Computed values

Compound & Space group & System & Method & Remark & Result \\
\hline
hafnium tin sulfide (HfSn$_3$S$_8$) & R$\bar{3}$m & neutral Sn vacancy ($\mathrm{V_{Sn}}$), 24-atom cell, from the pure elements & PBEsol & - & formation energy 2.36 eV \\
Al$_2$Cd intermetallic & I4/mmm & neutral antisite Al on the Cd sublattice ($\mathrm{Al_{Cd}}$), 27-atom cell & PBE & - & density of states N(E) averaged over approximately E$_F$ ± 0.4 eV 0.398 states/eV per atom \\
scandium cadmium indium oxide (ScCdInO$_4$) & R3m & - & r²SCAN & - & ΔH$_f$ -2.31 eV/atom \\
Co3Pd & Imm2 & - & SevenNet-l3i5 (machine-learned potential) & without LO-TO splitting & highest Γ-point phonon frequency 278 cm^-1 \\
wurtzite InN & P6$_3$mc & (10$\bar{1}$0) surface plane, 6.1 Å film & LDA & doubtful: it includes the strain energy of another functional's geometry & surface energy per unit area 1.41 J/m2 \\
HfTiSbP & P63mc & (11-20) surface, 9.3 Å film & PBE & - & surface energy per unit area 1.52 J/m2 \\
Al$_2$NP & P3m1 & (11$\bar{2}$0) surface plane, 7.0 Å film & PBE+D3 & - & electron affinity (EA) 3.79 eV \\
TiWCu & P3m1 & neutral Ti-on-W antisite, 27-atom cell, from the pure elements & PBE & - & formation energy -0.41 eV \\
TiNi$_5$ intermetallic & F$\bar{4}$3m & neutral Ni vacancy ($\mathrm{V_{Ni}}$) (6-fold site), 24-atom cell & LDA & - & average nearest-neighbor outward relaxation at the defect site -0.137 Å; max. displacement of host atoms 0.179 Å \\
Co$_2$Zr$_2$PSb & R3m & - & PBE & - & unit cell dimension a 4.170 Å; c-axis lattice parameter 20.56 Å; mass density 7.290 g/cm³; avg. NN distance r$_{NN}$ 2.464 Å; shortest interatomic distance 2.411 Å \\
NiCuAl$_2$ intermetallic & P4/mmm & - & PBE & - & unit cell dimension a 2.936 Å; c-axis lattice parameter 5.899 Å; mass density 5.752 g/cm³; avg. NN distance r$_{NN}$ 2.527 Å; shortest interatomic distance 2.507 Å \\
Pt$_2$GeSi & Pmn2$_1$ & - & PBEsol & - & average volume per atom 15.5 Å³/atom \\
hafnium zirconium selenide (Hf$_3$ZrSe$_8$) & C2/m & free-standing 2D crystal, 1 layer & PBE+D3(BJ) & - & electron affinity (EA) 5.03 eV \\
hafnium niobium selenide (HfNbSe$_4$) & P2/m & free-standing 2D crystal, 1 layer & PBE+D3(BJ) & - & density of states N(E) averaged over approximately E$_F$ ± 0.2 eV 0.435 states/eV per atom \\
titanium tin sulfide (TiSnS$_4$) & P2/m & free-standing 2D crystal, 2 layers & PBE+D3(BJ) & - & avg. NN distance r$_{NN}$ 2.465 Å; thickness between the outermost atoms 8.598 Å; average spacing between neighboring layers 5.670 Å \\
SnAsSe$_3$ & R$\bar{3}$ & free-standing 2D crystal, 1 layer & rev-vdW-DF2 & - & ΔH$_f$ -0.07 eV/atom \\
hafnium zirconium oxide (Hf$_3$ZrO$_8$) & Pmm2 & substitutional N impurity at the O site ($\mathrm{N_{O}}$) (site 2 of 6), 6.25% N & HSE06@PBE & - & calculated largest energy gap near the Fermi level 3.312 eV; calculated HOMO-LUMO gap 1.591 eV; total spin magnetic moment of the cell 1 Bohr magnetons; maximum local spin moment 0.225 Bohr magnetons \\
brucite MgH2O2 & P-3m1 & sheet, 3 layers & PBE0@PBE & - & calculated band-gap energy 5.68 eV \\
Nb3CN2 & Amm2 & - & PBEsol & - & average volume per atom 11.5 Å³/atom \\
scandium indium nitride (Sc$_3$InN$_4$) & P4/mmm & (110) surface plane, 6.8 Å film & LDA & - & electron affinity (EA) 3.07 eV \\
MoWSTe$_3$ & P3m1 & neutral antisite Mo on the S sublattice ($\mathrm{Mo_{S}}$), 24-atom cell & PBE & - & calculated largest energy gap near the Fermi level 0.215 eV; calculated HOMO-LUMO gap 0.000 eV \\
TaSiC2 & P63mc & (10-10) surface, 8.4 Å film & PBE & - & avg. NN distance r$_{NN}$ 1.920 Å; extent of the slab's atomic coordinates along the surface normal 7.615 Å; shortest interatomic distance 1.805 Å \\
B1 BaTe & - & (110) surface plane, 9.8 Å film & HSE06 & - & calculated smallest direct gap 2.469 eV \\
InGaS2 & R3m & neutral Ga-on-In antisite, 28-atom cell, from the pure elements & PBE+D3(BJ) & - & formation energy -0.36 eV \\